1. CoTaNbSe$_{6}$ in #8: DFT-LDA (remark: doubtful: it includes the strain energy of another functional's geometry) E$_{form}$ -0.60 eV per atom
2. CuInO3 in R3m: OFR2 (remark: doubtful: it includes the strain energy of another functional's geometry) E$_{form}$ -1.10 eV per atom
3. LaAu in #62: SCAN+rVV10 (remark: doubtful: it includes the strain energy of another functional's geometry) E$_{form}$ -1.05 eV per atom
4. Sr$_{2}$YS$_{3}$ in #164: HSE06 hybrid DFT (remark: doubtful: it includes the strain energy of another functional's geometry) E$_{form}$ -2.25 eV per atom
5. SrRuGe$_{3}$ in #194: r²SCAN+rVV10 E$_{form}$ -0.45 eV per atom
6. Ga$_{2}$AlB$_{5}$N$_{8}$ in #160: DFT (PBEsol) E$_{form}$ -0.79 eV per atom
7. Cs$_{2}$PtBi$_{2}$ in #63: SCAN+rVV10 (remark: doubtful: it includes the strain energy of another functional's geometry) E$_{form}$ -0.45 eV per atom
8. rock-salt ThC: DFT (PBEsol) E$_{form}$ -0.28 eV per atom [experiment: formation enthalpy -29.6 kcal/mol (298.15 K, combustion calorimetry)]
9. Ca2ScCuO6 in Fm-3m: MS-PBEl E$_{form}$ -1.97 eV per atom
10. Sr$_{2}$PtI in #11: MACE-MPA-0 (machine-learned potential) E$_{form}$ -1.16 eV per atom
11. TaMoSi in P-62m: r2SCAN meta-GGA E$_{form}$ -0.57 eV per atom
12. AuCu in Pm-3m: HSE06 hybrid DFT (remark: doubtful: it includes the strain energy of another functional's geometry) E$_{form}$ -0.07 eV per atom [experiment: AuCu (phase not stated): formation enthalpy -4.46 kcal/mol (298.15 K)]